formula, symmetry, system, theory, remark, result
IrSi, Pnma, "Mn_i diffusion, b is the shortest and c the longest lattice vector", r2SCAN meta-GGA, -, "Q_B(Mn, TS) from Bader charge analysis 0.84 e; local magnetic moment on Mn in the transition state 3.78 μB; transition-state relaxation volume 16.7 Å^3; d_min(Mn-Si) at the TS 2.33 Å; d_min(Mn-Ir) at the TS 2.44 Å"
TaN, P-6m2, Mn on N's site, r2SCAN meta-GGA, -, "Bader charge on Mn -0.72 e; Mn site moment, m(Mn) 0 μB; relaxation volume 10.6 Å^3; d_min(Mn-N) 2.10 Å; d_min(Mn-Ta) 2.24 Å"
MoP, P-6m2, "vacancy-mediated Mn diffusion, replacing phosphorus, with a phosphorus-site vacancy as its partner", r2SCAN meta-GGA, -, "net atomic charge of Mn from Bader analysis, lowest-energy state 0.33 e; m_Mn, lowest-energy state 3.32 μB; relaxation volume Ω_rel of the lowest-energy state -2.6 Å^3; nearest manganese-molybdenum separation in the lowest-energy state 2.51 Å; nearest manganese-phosphorus separation in the lowest-energy state 3.10 Å"
Pd2Si, P-62m, "vacancy-mediated Mn diffusion, replacing palladium, with a palladium-site vacancy as its partner", r2SCAN meta-GGA, -, "net atomic charge of Mn from Bader analysis, lowest-energy state 0.94 e; m_Mn, lowest-energy state 4.05 μB; relaxation volume Ω_rel of the lowest-energy state -5.1 Å^3; nearest manganese-palladium separation in the lowest-energy state 2.76 Å; nearest manganese-silicon separation in the lowest-energy state 2.76 Å"
RuSi, Pm-3m, "vacancy-mediated Mn diffusion, replacing ruthenium, with a ruthenium-site vacancy as its partner", r2SCAN meta-GGA, -, "net atomic charge of Mn from Bader analysis, lowest-energy state -0.13 e; m_Mn, lowest-energy state 0 μB; relaxation volume Ω_rel of the lowest-energy state -10.0 Å^3; nearest manganese-silicon separation in the lowest-energy state 2.40 Å; nearest manganese-ruthenium separation in the lowest-energy state 2.90 Å"
MoC, P-6m2, Mn migration by the interstitial mechanism, r2SCAN meta-GGA, -, "Q_B(Mn, TS) from Bader charge analysis 0.20 e; local magnetic moment on Mn in the transition state 0.79 μB; transition-state relaxation volume 13.3 Å^3; d_min(Mn-C) at the TS 1.95 Å; d_min(Mn-Mo) at the TS 2.17 Å"
one Mn interstitial in carbon-doped oxide (SiCOH) with one in four bridges being CH2, -, "charge: 0, configurational average over supercells", r2SCAN meta-GGA, the glass is a bond-switching model, Bader atomic charge of Mn at the TS of the hop 0.79 e; total magnetisation at the diffusion saddle point 5 μB; first-neighbor distance of Mn at the saddle point for migration 1.66 Å; transition-state strain energy of the glass matrix for migration 3.08 eV